DFT results

| crystal | symmetry | functional | result |
|---|---|---|---|
| Mn2FeNi | P4/mmm, No. 123 | r²SCAN | volume 12.1 Å³ per atom |
| Tl3MoO4(HSeO3)·2H2O | P1 | r²SCAN+rVV10 | net moment 0.00 μB per atom |
| LiPdH | P4/mmm, No. 123 | r²SCAN | energy of formation -0.40 eV per atom |
| LuNiIrB2 | I-4m2 | r²SCAN | net moment 0.00 μB per atom |